DFT results

## supported Ag_2 cluster on the θ-TaN(0001) surface with a complete NH layer in the next N positions, unreacted with the surface
r2SCAN+rVV10 results
remark: this method missed its lab check; the program warned about an electronic state; the slab's magnetism may be an artefact; an idealized termination
energy of the heaped or upright form less the flat-lying form: -0.32 eV

## a 4-atom Mn cluster on bare monoclinic HfO2(-111), unreacted with the surface
r2SCAN+rVV10 results
remark: this method missed its lab check; its magnetic state differs between methods
energy of the heaped or upright form less the flat-lying form: 0.28 eV